First-principles data

[r2SCAN] Li3CrV2Se6 [C2/m]: nearest-neighbour bond length d(V–Se) = 2.51 Å, nearest-neighbour bond length d(Cr–Se) = 2.54 Å, nearest-neighbour bond length d(Li–Se) = 2.69 Å
[HSE06] Mg3Pd7P2 [Cmmm]: calculated bandgap energy = 0.00 eV
[r2SCAN] Ti2Rh5ZnB2 [P4/mbm]: n(B 2p) per atom summed over filled states = 2.5, DOS-weighted average of E − EF over occupied B 2p states = -4.91 eV
[r2SCAN] Ti2NiPd [Pm]: EFG Vzz (Ni) = -0.71 ×10²¹ V/m², asymmetry parameter η of the Ni EFG tensor = 0.34, Ni quadrupolar coupling magnitude = 2.79 MHz, highest pure quadrupole resonance frequency of nickel = 1.42 MHz, EFG Vzz (Pd) = -0.90 ×10²¹ V/m², asymmetry parameter η of the Pd EFG tensor = 0.67